DFT results

[SevenNet-l3i5+D3(BJ) (machine-learned potential)] BiSbAlS4Cl (space group Cm), on the lattice of BiSbAlS4Br (remark: without LO-TO splitting): highest phonon wavenumber at q = 0 (without LO–TO splitting) = 336 cm^-1
[rVV10] SrBi2O4 (space group C2/m), -0.75% biaxial strain in the (100) plane (remark: without LO-TO splitting): highest phonon wavenumber at q = 0 (without LO–TO splitting) = 625 cm^-1
[DD-PBE0] Rb2PbZnF6 (space group Fm-3m), at 5 GPa: theoretical lowest direct band-gap energy E_dir = 8.129 eV
[r2SCAN] TaIrAl (space group I4mm): ΔHf = -0.7 eV atom⁻¹
[HSE06] MgTiRuIr (space group F-43m), +2% biaxial strain in the (111) plane: minimum optical phonon frequency ω_min at the Γ point (imaginary modes negative) = 165.2 cm^-1
[HISS] Sr2CdB2O6 (space group C2/m): Debye temperature ΘD from the average sound velocity = 433.6 K
[PBEsol] LaLuO3 (space group P-6m2) (remark: without LO-TO splitting): highest phonon wavenumber at q = 0 (without LO–TO splitting) = 624 cm^-1
[PET-OMAD-S (machine-learned potential)] InAl5As3Sb3 (space group P3m1), -1.5% biaxial strain in the (11-20) plane (remark: without LO-TO splitting): highest phonon wavenumber at q = 0 (without LO–TO splitting) = 364 cm^-1
[r2SCAN] GaAl4N5 (space group Imm2): unit-cell edge length a = 3.108 Å, b = 15.54 Å, unit-cell edge length c = 4.393 Å, crystallographic density Dx = 3.877 g/cc, mean nearest-neighbour (NN) spacing = 1.893 Å, shortest bond length from Ga to its first coordination sphere = 1.943 Å
[BEEF-vdW] AgSnGaF6 (space group P3), +3% biaxial strain in the (0001) plane, other dimensions held: strain-induced change in total energy = 5.229 meV atom⁻¹, average of the two in-plane principal stresses (tension taken as positive) = 2.043 GPa
[HSE06] stannite-type Cu2CdSiTe4, -3% uniaxial strain along [100]: minimum optical phonon frequency ω_min at the Γ point (imaginary modes negative) = 44.22 cm^-1
[SCAN] TiW2Al2 (space group P4/mbm): theoretical band gap Eg = 0.0 eV